Computed values

crystal	case	functional	remark	result
amorphous Al2SiO5	one He atom	rev-vdW-DF2 on r²SCAN+rVV10 geometries	not checked against measurements; a learned potential made the glass; in some cells counted from a lower form of the glass	E_sol (most stable site, vs. free gas, < 0 if bound, median of 5 cells) 0.04 eV
N on O's site in amorphous In-Ga-Zn oxide (In:Ga:Zn = 4:2:3)	charge 0, with N bonded to Zn at 1.90 Å, In at 2.09 Å, In at 2.22 Å	DFT (r2SCAN)	a learned potential made the glass	net charge on that N (Bader partitioning) -1.13 e
O-vacancy defect in an a-In-Ga-O film composition of In:Ga = 2:1 (atomic)	average over 5 sites, each O site surrounded by 1 In + 2 Ga	hybrid DFT (HSE06)	a learned potential made the glass; probably too shallow; leaves out levels buried in the valence band; some of its traps are shallow in r2SCAN, and may ionise in a larger cell	EKS − E_CBM for the filled defect level, q = 0 -1.07 eV
InGaZnO4 (amorphous, quench rate = 3 K/ps)	O atom (bonded to 1 In, 1 Ga and 1 Zn; to 1 In, 1 Ga and 2 Zn without the defect; 1.93 Å from the defect) at interstitial H (charge -1; as a hydroxyl; nearest metals Ga at 2.4 Å, Ga at 2.5 Å, Zn at 2.5 Å, Ga at 2.6 Å and In at 2.7 Å)	DFT (r2SCAN)	not checked against measurements; a learned potential made the glass; metals trap two of the electrons, and in HSE06 such forms are almost never as stable as charge +1; includes a lasting rearrangement of the glass; without the cell's charged background, about 0.2 eV higher per unit of positive charge; with the core hole its sign may differ	initial-state O 1s core-level shift (CLS) from the mean O binding energy in the defect-free film 0.14 eV; initial-state O 1s core-level shift (CLS) from the same atom's binding energy in the pristine structure -0.02 eV